Simulation summary

Compound  Space group  Case  observed  Theory  Remark  Result
YbH2O2Cl  P21/m, monoclinic  (010)-oriented surface, thickness t = 5.3 Å  -  SOGGA  doubtful: it includes the strain energy of another functional's geometry  γ_surf 0.6 J m-2
Sc5ZrAu4  P4/mmm, tetragonal  Ag on the Au site (site 2 of 2), 1 out of 16  -  DFT (r2SCAN)  -  a 3.337 Å; unit cell dimension c 18.21 Å; average bond length at the dopant site (8 nearest neighbors) 2.951 Å; relative change in volume per atom 0.062 %
In6N2P3Sb  Pm  Si substituting for P (site 2 of 3), 1 in 6  -  PET-OMat-S (machine-learned potential)  -  ΔE_sub 1.5 eV
Zr5Ru4Cu  P4/mmm, tetragonal  (110)-oriented surface, thickness t = 6.8 Å  -  MACE-MPA-0 (machine-learned potential)  -  γ_surf 1.7 J m-2
ordered Mg0.4Hg0.2Zn0.4Se  I-4m2, tetragonal  (100)-oriented surface, thickness t = 4.1 Å  -  SOGGA  -  conduction band minimum below the vacuum level 3.7 eV
Hf3Rh2NiInAl2  Cm  -  -  mBEEF  -  density of electronic states g(E) within roughly 0.4 eV on either side of the Fermi level 0.462 states/eV per atom
MgInCl3  Pm-3m  neutral Mg-on-In antisite, 40-atom cell  -  DFT (r2SCAN)  doubtful: the cell's symmetry or starting geometry may have kept it from a lower structure  average outward displacement of the defect's nearest neighbors -0.012 Å; maximum displacement of a host atom from its unrelaxed position 0.012 Å
TaNb2WSe8  Pmm2, orthorhombic  neutral missing Se atom (next to 1 Nb and 2 Ta), pure-element reservoirs, 24-atom supercell  -  vdW-DF-cx  doubtful: it includes the strain energy of another functional's geometry  E_form 2.5 eV
Ta4WRu  -  (110)-oriented slab, thickness ≈ 9 Å  -  DFT (PBEsol)  -  a 4.511 Å; cell length b 9.737 Å; mean distance to the closest neighbouring atom 2.670 Å; vertical height h between the lowest and highest atoms 6.706 Å
2H-CdI2  -  -  a = 4.24, c = 6.835 Å (α (C6)), density 5.67 g/cm³ (α (C6))  r2SCAN+rVV10  -  a 4.254 Å; unit cell dimension c 6.900 Å; crystallographic density Dx 5.625 g cm⁻³; mean distance to the closest neighbouring atom 3.000 Å; average interlayer spacing 6.900 Å
ZrTaC2  R-3m  neutral C vacancy (next to 6 Ta), 32-atom cell, from the pure elements  -  PET-OMAD-S (machine-learned potential)  -  E_form 1.0 eV
Hf2TaS5Te  P3m1, trigonal  neutral Hf-on-Ta antisite, simulation box of 36 atoms  -  DFT (LDA)  doubtful  density of electronic states g(E) within roughly 0.4 eV on either side of the Fermi level 0.331 states/eV per atom
ordered In0.6Al0.4Sb  I-4m2, tetragonal  (100)-oriented surface, thickness t = 6.8 Å  -  DFT (LDA)  -  conduction band minimum below the vacuum level 4.7 eV
ordered Mg0.25Cd0.25Zn0.5Te  Amm2, orthorhombic  Al on the Zn site, 1 out of 8  -  DFT (r2SCAN)  -  a 4.508 Å; cell length b 8.896 Å; unit cell dimension c 12.69 Å; average bond length at the dopant site (4 nearest neighbors) 2.696 Å; relative change in volume per atom 1.097 %
ScTiSnN  P-3m1, trigonal  C on the N site (next to 6 Ti), 1 out of 8  -  HSEsol  -  density of electronic states g(E) within roughly 0.4 eV on either side of the Fermi level 0.366 states/eV per atom
UNCl  P4/nmm, tetragonal  (100)-oriented surface, thickness t = 7.6 Å  -  PBEsol+SOC  -  γ_surf 1.0 J m-2